First-principles data

formula	system	functional	remark	thermochemical threshold energy at 0 K [eV]
the gas-phase dissociative electron attachment e⁻ + ReOF4 → ReOF3⁻ + F	-	r2SCAN-D4//ωB97X-D3(BJ)	not checked against measurements	2.20
gas-phase dissociative electron attachment e⁻ + WMe5 → WMe4⁻ + CH3	-	PBE0-D3(BJ)//ωB97X-D3(BJ)	not checked against measurements	1.71
fragmentation of an isolated InH$_{3}$(NH$_{3}$) molecule into InH$_{3}$⁻ and NH$_{3}$ upon electron attachment	-	PBE0-D3(BJ)//ωB97X-D3(BJ)	not checked against measurements	0.14
Br atom elimination from AlHBr$_{2}$ upon gas-phase electron capture to leave the AlHBr⁻ anion	-	r2SCAN-D4//ωB97X-D3(BJ)	not checked against measurements	2.76
electron-attachment-induced cleavage of vapor-phase BH$_{3}$(AsH$_{3}$) into neutral BH$_{2}$(AsH$_{3}$) and the atomic hydrogen anion	-	ωB97M-V//ωB97X-D3(BJ)	not checked against measurements	3.34
the gas-phase ion-pair formation e⁻ + YBr2(NH2) → YBr2⁺ + NH2⁻ + e⁻	-	ωB97M-V//ωB97X-D3(BJ)	not checked against measurements	10.27
gas-phase dissociative ionization e⁻ + SiMe3(OEt) → SiMe3⁺ + OEt + 2 e⁻	-	PBE0-D3(BJ)//ωB97X-D3(BJ)	not checked against measurements; a structure keeps a stray imaginary mode	10.95
gas-phase EI fragmentation pathway AlCl3(OH2) + e⁻ → [AlCl3]⁺ + H2O + 2e⁻	-	B2GP-PLYP-D3(BJ)//ωB97X-D3(BJ)	not checked against measurements	12.49
ion-pair production in the gas phase (e + TaOBr$_{2}$ → TaOBr⁺ + Br⁻ + e)	-	PBE0-D3(BJ)//ωB97X-D3(BJ)	not checked against measurements	9.13
electron-attachment-induced cleavage of vapor-phase AsFCl into neutral AsF and the atomic chlorine anion	-	r2SCAN-D4//ωB97X-D3(BJ)	not checked against measurements	-0.17
gas-phase ion-pair formation e⁻ + ZrF(NMe2) → Zr(NMe2)⁺ (rearranged) + F⁻ + e⁻	-	ωB97M-V//ωB97X-D3(BJ)	not checked against measurements; a ground state's spin is unsure	9.01
gas-phase dissociative ionization e⁻ + Cu(nacnac)(NH3) → Cu(nacnac)⁺ + NH3 + 2 e⁻	nacnac: N,N'-dimethyl-2,4-pentanediiminato	ωB97M-V//ωB97X-D3(BJ)	not checked against measurements	7.38
dissociative electron ionisation of an isolated NbBr$_{3}$ molecule giving neutral NbBr$_{2}$, Br⁺ and 2 outgoing electrons	-	PBE0-D3(BJ)//ωB97X-D3(BJ)	not checked against measurements	15.42
gas-phase ion-pair formation e⁻ + Hf(CH2SiMe3)Cl3 → HfCl3⁻ + CH2SiMe3⁺ (rearranged) + e⁻	-	B2GP-PLYP-D3(BJ)//ωB97X-D3(BJ)	not checked against measurements	8.75
the gas-phase dissociative electron attachment e⁻ + InH(OMe) → In(OMe)⁻ + H	-	r2SCAN-D4//ωB97X-D3(BJ)	not checked against measurements	0.73
gas-phase dissociative ionization e⁻ + V(OMe)3 → V(OMe)2 + OCH3⁺ (rearranged) + 2 e⁻	-	PBE0-D3(BJ)//ωB97X-D3(BJ)	not checked against measurements	10.59